First-principles data

ωB97X-D3(BJ) run on gas-phase ligand-exchange reaction Hf(C2H5)F3 + Zn(C2H5)2 → Hf(C2H5)2F2 + Zn(C2H5)F finished: length of the reacting Hf–F bond in the first reactant = 1.91 Å, Hf–F Mayer bond order in the first reactant (reacting bond) = 0.97, Hirshfeld charge q_Hf in reactant 1 = 0.95 e, reacting Zn-C bond distance in reactant 2 = 1.96 Å, Mayer bond order of the reacting Zn-C bond in the second reactant = 0.97, Hirshfeld charge at the Zn center of the second reactant = 0.48 e